DFT results

According to r²SCAN, TcW8Si (P4mm) has a mean atomic volume of 15.3 Å³/atom. At the r²SCAN+rVV10 level, Sc11Te12Se6 (C2/m) shows a mean atomic volume of 28.1 Å³/atom. According to r²SCAN+rVV10, CrBi30GdSe40S8 (P1) has a mean atomic volume of 29.5 Å³/atom. According to HSE06, TiV4MoO9 (P321) has a mean atomic volume of 10.3 Å³/atom. According to r²SCAN, ordered TiRu2Sn0.5Si0.5 (P4/mmm) has a mean atomic volume of 14.3 Å³/atom. At the r²SCAN+rVV10 level, SnSrSe2 (P21/c) shows a mean atomic volume of 29.4 Å³/atom. At the r²SCAN level, ordered Ba0.5Ca0.5H2 (Pnma) shows a mean atomic volume of 14.8 Å³/atom. At the r²SCAN+D4 level, Li7Pt2Bi3 (P-3m1) shows a mean atomic volume of 17.4 Å³/atom.